DFT results

SnTiPb<sub>2</sub>O<sub>6</sub> (space group P4mm)
functional: r2SCAN
E<sub>form</sub>: -2.1 eV atom⁻¹

SnHfO<sub>4</sub> (space group Cmmm), temperature: 300
functional: HSE06
lattice thermal conductivity along the c axis at room temperature (BTE, HSE06): 47.87 W m-1 K-1